Calculated properties

Task: estimate the r²SCAN result for argon trapped by the titanium vacancy in AlN$_{2}$Ti (space group I4$_{1}$/amd, tetragonal) (Ar next to 6 N and 7 Ti and 5 Al, one Al atom moved from its own site to a site of Ti, including the vacancy's formation, Ar taken from Ar gas, removed Ti referred to the pure element) (remark: not checked against measurements).
Answer: energy of solution ΔE$_{sol}$ (ZPE not included) 11.01 eV and ZPE-corrected solution energy 11.07 eV